crystal; space group; system; method; result
ordered Al0.25Ga0.75P; P-42m; point defect As(P), under +2.4% of biaxial strain in the (001) plane, 1 in 16; PET-OMAD-S (machine-learned potential); substitution energy 0.18 eV
ordered Hf0.75Zr0.25Se2; C2/m; -; r2SCAN+D3(BJ); "lattice constant a 12.38 Å; lattice constant b 7.511 Å; lattice constant c 6.500 Å; density 6.913 g/cm³; mean distance to the nearest neighbour 2.664 Å; β of the conventional cell 90.01 °"